DFT results

Within PBEsol, CrCo₈ (space group #139) (remark: doubtful) is found to have a mean density of states in a window of roughly ±0.2 eV centred on E_F of 1.262 states/eV per atom, a spin polarization near E_F of -54.63 % and a maximum atom-resolved spin moment of 1.662 μB.
Nb₅Ir₄Pd (space group #123) (-2% uniaxial strain along [001]) was studied in r2SCAN, where its mean density of states in a window of roughly ±0.2 eV centred on E_F equals 0.780 states/eV per atom, its strain energy equals 7.231 meV per atom and its uniaxial stress σ (positive in tension) equals -6.975 GPa.
Within PBEsol, PtPdGeSi (space group #99) is found to have a mean density of states in a window of roughly ±0.2 eV centred on E_F of 0.175 states/eV per atom, a Fermi velocity averaged over the Fermi surface of 8.010 10⁵ m/s, a polycrystalline shear modulus in the Voigt-Reuss-Hill approximation of 61.68 GPa, a Hill-averaged Young's modulus of 164.9 GPa, a c11 of 189.5 GPa and a c12 of 151.6 GPa.
Au4CuZnGa2 (space group P4/mmm) (on the lattice of Rh4CuZnGa2) was studied in r2SCAN, where its mean density of states in a window of roughly ±0.2 eV centred on E_F equals 0.205 states/eV per atom.
Mo3Pt5 (space group Cmmm) was studied in HSE06, where its mean density of states in a window of roughly ±0.2 eV centred on E_F equals 0.808 states/eV per atom and its total-energy difference E − E_P4/mmm equals 137.9 meV per atom.
Mn₆ZnSn (space group #187) (on the lattice of Mn6ZnGe) was studied in PBEsol, where its mean density of states in a window of roughly ±0.2 eV centred on E_F equals 1.374 states/eV per atom, its spin polarization near E_F equals 59.79 % and its maximum atom-resolved spin moment equals 1.005 μB.
TaCoAg (space group #63) (+1.6% uniaxial strain along [010]) was studied in PBEsol, where its mean density of states in a window of roughly ±0.2 eV centred on E_F equals 0.627 states/eV per atom, its strain energy equals 1.812 meV per atom and its uniaxial stress σ (positive in tension) equals 2.557 GPa.
CuTiNS (space group #166) (on the lattice of CuHfNS) was studied in TASK, where its mean density of states in a window of roughly ±0.2 eV centred on E_F equals 0.248 states/eV per atom.
Within revTPSS, Hf₃N₂ (space group #167) is found to have a mean density of states in a window of roughly ±0.2 eV centred on E_F of 0.377 states/eV per atom.
Within HSE06+D3(BJ), NbF4 (space group I4/mmm) (+2% biaxial strain in the (001) plane) is found to have a mean density of states in a window of roughly ±0.2 eV centred on E_F of 0.281 states/eV per atom, a strain energy of 10.69 meV per atom and a mean in-plane stress σ_∥ (positive = tensile) of 6.021 GPa.
Within HSE06, ScRe5 (space group C2/m) is found to have a mean density of states in a window of roughly ±0.2 eV centred on E_F of 0.589 states/eV per atom.
ZrPtSe2Te2 (space group P-3m1) was studied in rev-vdW-DF2, where its mean density of states in a window of roughly ±0.2 eV centred on E_F equals 0.247 states/eV per atom.
Within OFR2, UFeS₃ (space group #63) (+0.8% uniaxial strain along [001]) is found to have a mean density of states in a window of roughly ±0.2 eV centred on E_F of 0.673 states/eV per atom, a spin polarization near E_F of 97.46 % and a maximum atom-resolved spin moment of 1.902 μB.
Within r2SCAN, CaAg₆Sn₂ (space group #123) is found to have a mean density of states in a window of roughly ±0.2 eV centred on E_F of 0.240 states/eV per atom.
Mo₃Mn₅ (space group #123) was studied in MVS (remark: doubtful), where its mean density of states in a window of roughly ±0.2 eV centred on E_F equals 0.927 states/eV per atom, its spin polarization near E_F equals -6.27 % and its maximum atom-resolved spin moment equals 2.861 μB.
Within HSE06, Fe₃Au₂ (space group #123) is found to have a mean density of states in a window of roughly ±0.2 eV centred on E_F of 0.393 states/eV per atom, a spin polarization near E_F of -39.31 % and a maximum atom-resolved spin moment of 3.485 μB.